Computed values

According to PET-OMat-S (machine-learned potential), a Sn-for-Si substitution in W2Si (I4/mcm, No. 140) (on 1 of 8 sublattice sites) has a ΔE_sub of 4.04 eV.
According to PBEsol, an In-for-Nb substitution in Li2NbO3 (C2/m, No. 12) (on 1 of 6 sublattice sites) has a ΔE_sub of 2.82 eV.
At the PBEsol level, a Lu-for-Y substitution (15-fold site) in Mn5Si3-type Y5Si3 (on 1 of 20 sublattice sites) shows a ΔE_sub of 0.12 eV.
At the PBEsol level, a Cu-for-Co substitution (3-fold site) in Mn2Co21B6 (Fm-3m, No. 225) (on 1 of 21 sublattice sites) shows a ΔE_sub of 0.54 eV.
According to SG4, an Ir-for-Pt substitution (next to 6 Pd and 6 Pt) in YPt2Pd3 (C2/m, No. 12) (on 1 of 12 sublattice sites) (remark: doubtful: it includes the strain energy of another functional's geometry) has a ΔE_sub of 0.39 eV.
According to PBEsol, a Cd-for-In substitution in weberite-type MgAg2InF7 (on 1 of 4 sublattice sites) has a ΔE_sub of 2.18 eV.
According to HSE06+D3(BJ), an As-for-S substitution (site 1 of 3) in TiPt4S3Se7 (P3m1, No. 156) (on 1 of 9 sublattice sites) has a ΔE_sub of 0.44 eV.
At the SevenNet-0 (machine-learned potential) level, a Pd-for-Al substitution in aluminum nitride (on 1 of 36 sublattice sites) shows a ΔE_sub of 5.44 eV.
According to PET-OMat-S (machine-learned potential), a Sn-for-Pt substitution in fluorite-type platinum dialuminide (on 1 of 16 sublattice sites) has a ΔE_sub of 2.90 eV.
At the PET-OMat-S (machine-learned potential) level, a Se-for-Te substitution in Sc6IrTe2 (P31m, No. 157) (on 1 of 12 sublattice sites) shows a ΔE_sub of -0.35 eV.
At the r2SCAN+rVV10 level, a Mg-for-Li substitution (site 2 of 5) in Li4TeO5 (P-1, No. 2) (on 1 of 16 sublattice sites) shows a ΔE_sub of 0.13 eV.
According to PET-OMAD-S (machine-learned potential), a Nb-for-Ti substitution (next to 8 Ti and 4 Zn) in Ti4AuZn (P4/mmm, No. 123) (on 1 of 16 sublattice sites) has a ΔE_sub of 0.31 eV.